Simulation summary

quartz (silicon(IV) oxide) (P3₂21), sodium in an interstitial position by r²SCAN -> net atomic charge of Na from Bader analysis, defect charge state +1 0.88 e
GeAsSe (Pnna), interstitial Na by r2SCAN+rVV10 -> net atomic charge of Na from Bader analysis, defect charge state +1 0.84 e
3R-moly disulfide (R3m), substitutional sodium on the molybdenum site by r2SCAN+rVV10 -> net atomic charge of Na from Bader analysis, defect charge state 0 0.81 e, net atomic charge of Na from Bader analysis, defect charge state -2 0.81 e, net atomic charge of Na from Bader analysis, defect charge state -3 0.81 e
aluminium arsenide, substitutional sodium on the aluminum site by r²SCAN -> net atomic charge of Na from Bader analysis, defect charge state +1 0.83 e, net atomic charge of Na from Bader analysis, defect charge state -2 0.78 e
anatase titanium(IV) oxide (I4₁/amd), substitutional sodium on the titanium site by r²SCAN (remark: this charge state isn't settled) -> net atomic charge of Na from Bader analysis, defect charge state +3 0.88 e, net atomic charge of Na from Bader analysis, defect charge state +2 0.87 e, net atomic charge of Na from Bader analysis, defect charge state +1 0.87 e, net atomic charge of Na from Bader analysis, defect charge state 0 0.86 e, net atomic charge of Na from Bader analysis, defect charge state -3 0.86 e
zinc monoxide, substitutional sodium on the zinc site by r²SCAN -> net atomic charge of Na from Bader analysis, defect charge state -1 0.85 e
C (Fd-3m), interstitial Na by r²SCAN -> net atomic charge of Na from Bader analysis, defect charge state +1 0.74 e, net atomic charge of Na from Bader analysis, defect charge state 0 0.74 e
t-hafnium(IV) oxide, sodium in an interstitial position by r²SCAN (remark: this charge state isn't settled) -> net atomic charge of Na from Bader analysis, defect charge state +1 0.82 e, net atomic charge of Na from Bader analysis, defect charge state -1 0.82 e
YAG (Y3Al5O12) (Ia-3d), Na on Y's site by r²SCAN -> net atomic charge of Na from Bader analysis, defect charge state -2 0.88 e
B-diniobium pentoxide, sodium in an interstitial position by r²SCAN -> net atomic charge of Na from Bader analysis, defect charge state +1 0.85 e
2H-molybdenum(IV) selenide, sodium in an interstitial position by r2SCAN+rVV10 -> net atomic charge of Na from Bader analysis, defect charge state +1 0.83 e
C-type yttrium sesquioxide, sodium in an interstitial position by r²SCAN (remark: this charge state isn't settled) -> net atomic charge of Na from Bader analysis, defect charge state +1 0.82 e, net atomic charge of Na from Bader analysis, defect charge state -1 0.83 e
germanium, sodium in an interstitial position by r²SCAN -> net atomic charge of Na from Bader analysis, defect charge state +1 0.79 e
orthorhombic tritantalum pentanitride, substitutional sodium on the tantalum site, on the 4c site with 6 N neighbours at a mean 2.08 Å by r²SCAN -> net atomic charge of Na from Bader analysis, defect charge state 0 0.84 e, net atomic charge of Na from Bader analysis, defect charge state -4 0.84 e
Na adsorbed on free-standing single-layer 2H-MoTe₂ by HSE06 (remark: such sites, shapes and spins missed their lab check) -> Q_B(Na) at q = 0 0.87 e, nearest-neighbor distance of the Na atom (to Te) in the -1 charge state 3.00 Å, perpendicular height of the Na atom above the sheet's outermost atomic plane for q = -1 2.14 Å, Q_B(Na) at q = -1 0.86 e